{"compound": "Ga5AlAsSb5", "space_group": "P3m1", "system": "In_Ga center (site 2 of 5), site fraction 1/15", "method": "SevenNet-0 (machine-learned potential)", "ΔE_sub [eV]": 0.14}
{"compound": "TiSnS2Se2", "space_group": "Cm", "system": "As_S center (site 3 of 3), site fraction 1/12", "method": "hybrid DFT (HSE06)", "remark": "doubtful: it includes the strain energy of another functional's geometry", "ΔE_sub [eV]": 1.59}
{"compound": "Si5GeSn4", "space_group": "I-4m2", "system": "P_Si center (site 3 of 3), site fraction 1/15", "method": "DFT (LDA)", "remark": "doubtful: it includes the strain energy of another functional's geometry", "ΔE_sub [eV]": 0.20}
{"compound": "L21 TaCo2Al", "system": "Sr_Ta center, site fraction 1/8", "method": "PET-OMat-S (machine-learned potential)", "ΔE_sub [eV]": 2.84}
{"compound": "rock-salt gallium monotelluride", "system": "Cd_Ga center, site fraction 1/16", "method": "DFT (r2SCAN)", "ΔE_sub [eV]": -0.31}
{"compound": "Ag5InSn", "space_group": "P4/mmm", "system": "Ga_Sn center, site fraction 1/4", "method": "DFT (PBEsol)", "remark": "doubtful", "ΔE_sub [eV]": 0.13}
{"compound": "Cd2HgSeTe2", "space_group": "C2", "system": "Sb_Te center, site fraction 1/8", "method": "PET-MAD-S 1.6 (machine-learned potential)", "ΔE_sub [eV]": 1.04}
{"compound": "alpha-TiAu", "system": "In_Ti center, site fraction 1/16", "method": "DFT (PBEsol)", "ΔE_sub [eV]": 0.92}
{"compound": "MgNi4Ga3", "space_group": "R-3m", "system": "Al_Ga center (8-fold site), site fraction 1/12", "method": "r²SCAN+SOC", "remark": "doubtful: it includes the strain energy of another functional's geometry", "ΔE_sub [eV]": -0.56}
{"compound": "YAg6Al4", "space_group": "P-6m2", "system": "Au_Ag center (11-fold site), site fraction 1/18", "method": "AM05", "remark": "doubtful: it includes the strain energy of another functional's geometry", "ΔE_sub [eV]": -0.67}
{"compound": "delafossite silver aluminium oxide", "space_group": "R-3m", "system": "Cr_Al center, site fraction 1/16", "method": "hybrid DFT (HSE06)", "remark": "doubtful: it includes the strain energy of another functional's geometry", "ΔE_sub [eV]": 1.89}
{"compound": "triiron tetraoxide", "space_group": "Amm2", "system": "Al_Fe center (site 1 of 2), site fraction 1/18", "method": "hybrid DFT (HSE06)", "remark": "doubtful: the cells may be in different spin or electronic states, so their differences needn't come from the stated change", "ΔE_sub [eV]": -3.52}
{"compound": "RbZnInAs2", "space_group": "C2/m", "system": "Cd_Zn center, site fraction 1/6", "method": "r²SCAN+D4", "ΔE_sub [eV]": 0.20}
{"compound": "CsCl-type RhIn", "space_group": "Pm-3m", "system": "Cd_In center, site fraction 1/16", "method": "r²SCAN+SOC", "ΔE_sub [eV]": 0.21}
{"compound": "Au3CuSn4", "space_group": "P-3m1", "system": "In substituting for Sn (site 1 of 4), 1 in 24", "method": "SG4", "remark": "doubtful: it includes the strain energy of another functional's geometry", "ΔE_sub [eV]": 0.07}
{"compound": "infinite-layer SrCuO2", "space_group": "P4/mmm", "system": "Rh_Sr center, site fraction 1/8", "method": "DFT (LDA)", "remark": "doubtful: it includes the strain energy of another functional's geometry", "ΔE_sub [eV]": 6.49}
{"compound": "Ta3Mo2", "space_group": "I4/mmm", "system": "Pb_Mo center, site fraction 1/10", "method": "DFT (r2SCAN)", "ΔE_sub [eV]": 1.55}
{"compound": "MgPtCuIn", "space_group": "F-43m", "system": "Ni_Cu center, site fraction 1/8", "method": "r²SCAN+rVV10", "ΔE_sub [eV]": -0.02}
{"compound": "Ta2VO6", "space_group": "P4_2/mnm", "system": "Co_Ta center, site fraction 1/8", "method": "r²SCAN-L", "remark": "not the ground state; doubtful: it includes the strain energy of another functional's geometry", "ΔE_sub [eV]": 3.61}
{"compound": "MnFeRh4Al2", "space_group": "P4/mmm", "system": "Co_Mn center, site fraction 1/4", "method": "DFT (LDA)", "remark": "doubtful: it includes the strain energy of another functional's geometry", "ΔE_sub [eV]": 0.65}
{"compound": "CaGe2O5", "space_group": "Pbam", "system": "Sn substituting for Ca, 1 in 4", "method": "DFT (r2SCAN)", "ΔE_sub [eV]": 6.02}
{"compound": "rhombohedral BiFeO3", "space_group": "R3c", "system": "Te substituting for Bi, 1 in 6", "method": "DFT (r2SCAN)", "remark": "doubtful", "ΔE_sub [eV]": 2.02}
{"compound": "Pd2Cu3", "space_group": "C2/m", "system": "Ni substituting for Pd, 1 in 12", "method": "hybrid DFT (HSE06)", "ΔE_sub [eV]": 0.87}
{"compound": "dizirconium silicide", "space_group": "I4/mcm", "system": "Pd_Si center, site fraction 1/8", "method": "hybrid DFT (HSE06)", "ΔE_sub [eV]": 1.61}
{"compound": "ScHf2B6", "space_group": "P-31m", "system": "Zr_Hf center, site fraction 1/12", "method": "hybrid DFT (HSE06)", "remark": "doubtful: it includes the strain energy of another functional's geometry", "ΔE_sub [eV]": 0.06}
{"compound": "SrBeSbH", "space_group": "P3m1", "system": "Bi substituting for Sb, 1 in 9", "method": "hybrid DFT (HSE06)", "remark": "doubtful: it includes the strain energy of another functional's geometry", "ΔE_sub [eV]": 0.55}
{"compound": "In5P2Sb3", "space_group": "Cm", "system": "Sn substituting for In (site 3 of 5), 1 in 15", "method": "DFT (LDA)", "remark": "doubtful: it includes the strain energy of another functional's geometry", "ΔE_sub [eV]": 0.70}
{"compound": "L21 TiPd2Al", "system": "Hf_Ti center, site fraction 1/8", "method": "SevenNet-l3i5 (machine-learned potential)", "ΔE_sub [eV]": -0.27}
{"compound": "ilmenite-type ZnSiO3", "space_group": "R-3", "system": "Cd substituting for Zn, 1 in 8", "method": "MACE-MPA-0+D3(BJ) (machine-learned potential)", "ΔE_sub [eV]": 1.07}
{"compound": "Sc3C2", "space_group": "R-3c", "system": "Ti substituting for Sc, 1 in 18", "method": "SevenNet-l3i5 (machine-learned potential)", "ΔE_sub [eV]": -0.45}
{"compound": "VMoPtNi", "space_group": "Pmmm", "system": "Nb_V center, site fraction 1/8", "method": "vdW-DF", "remark": "doubtful: it includes the strain energy of another functional's geometry", "ΔE_sub [eV]": -0.04}
{"compound": "Y2ScInN4", "space_group": "R3m", "system": "Al_In center, site fraction 1/4", "method": "DFT (PBEsol)", "ΔE_sub [eV]": -1.85}